zinc-blende InP in F-43m, Be on In's site next to P on In's site, charge +1, Cs symmetry, local vibrational mode: the 3rd highest of 14 found about its light atoms / r²SCAN (remark: further local modes may be missing; the cell may be too small) / fractional contribution to the mode kinetic energy from a P neighbour 2.29 Å away from the Be of the defect: 0.03 / angle of the mode eigenvector to a ⟨110⟩ axis at the defect's phosphorus atom: 15 degrees
cubic yttrium sesquioxide, Hf(Y)–O(i) complex, charge -2, C1 symmetry, local vibrational mode: the 3rd highest of 3, mostly of atoms other than the defect's O / r²SCAN (remark: may lie within the host's longitudinal optical band) / normalised kinetic energy distribution (KED) weight in the mode for a neighbouring O atom 2.65 Å away from the defect's O: 0.21 / normalised kinetic energy distribution (KED) weight in the mode for a neighbouring O atom 2.72 Å away from the defect's O: 0.10 / normalised kinetic energy distribution (KED) weight in the mode for a neighbouring O atom 2.58 Å away from the defect's O: 0.06 / fraction of the mode's kinetic energy localized on the defect's O atom: 0.03